Calculated properties

Calculations on B2 CoFe (space group Pm-3m) (+1.5% biaxial strain in the (110) plane) with GGA-PBEsol yield a DOS near EF (about ±0.2 eV) of 0.817 states/eV per atom, a ⟨vF⟩ of 3.607 10⁵ m/s, a spin polarisation near the Fermi level of -62.30 %, a max. atomic spin moment ms of 2.735 μ_B, a MAE (positive for easy axis) of -0.026 meV/atom and a MAE per unit volume (positive for easy-axis anisotropy) of -0.366 MJ/m³. Measurements on unstrained Fe0.5Co0.5 (alloy) find a magnetic anisotropy constant of -0.0068 MJ/m³ (293 K, K1; composition in %). Measurements on unstrained CoFe (Pm-3m) find an ordered moment of 2.9 μB (for Fe, ordered alloy, neutron diffraction and magnetometer).
Calculations on trigonal C5MoSi2Ti2 (space group P3m1, trigonal) with rSCAN yield a DOS near EF (about ±0.2 eV) of 0.339 states/eV per atom.
With LAK, we obtain for cubic AlIr7 (space group Fm-3m, cubic) a DOS near EF (about ±0.2 eV) of 0.676 states/eV per atom.
With HSE, we obtain for rhombohedral Ag2AlHgSc4 (space group R-3m, rhombohedral) a DOS near EF (about ±0.2 eV) of 0.490 states/eV per atom, a Poisson's ratio (Hill) of 0.315, a polycrystalline longitudinal elastic wave velocity vl of 4.577 km/s, a polycrystalline shear wave velocity of 2.380 km/s and a Debye temperature from elastic constants of 289.9 K.
Calculations on orthorhombic Al4RhRu3 (space group Cmmm, orthorhombic) with SCAN yield a DOS near EF (about ±0.2 eV) of 0.594 states/eV per atom.
Calculations on monoclinic Ge2HfNi2Si2Zr3 (space group Cm, monoclinic) with WC yield a DOS near EF (about ±0.2 eV) of 0.581 states/eV per atom.
With HSE, we obtain for orthorhombic GeMoSi2Ti4 (space group Imm2, orthorhombic) (ε_biax = +1.2% in the (001) plane) a DOS near EF (about ±0.2 eV) of 0.446 states/eV per atom, an elastic strain energy of 2.594 meV/atom and an average in-plane stress (tensile positive) of 2.380 GPa.
Calculations on monoclinic Na2Nb2S5Se (space group Cm, monoclinic) with r²SCAN yield a DOS near EF (about ±0.2 eV) of 0.116 states/eV per atom.
With GGA-PBEsol, we obtain for Ti8Ni (space group I4/mmm) a DOS near EF (about ±0.2 eV) of 1.725 states/eV per atom.
Calculations on orthorhombic BiEu2Sb2 (space group Immm, orthorhombic) (external pressure of 0.5 GPa) with r²SCAN yield a DOS near EF (about ±0.2 eV) of 1.328 states/eV per atom, a spin polarisation near the Fermi level of 77.20 % and a max. atomic spin moment ms of 6.470 μ_B.
With r²SCAN, we obtain for orthorhombic GaMgZn2 (space group Pmma, orthorhombic) a DOS near EF (about ±0.2 eV) of 0.293 states/eV per atom.
With r²SCAN, we obtain for Y2Ga2Ge2N (space group I4/mmm) (at 5 GPa) a DOS near EF (about ±0.2 eV) of 0.334 states/eV per atom.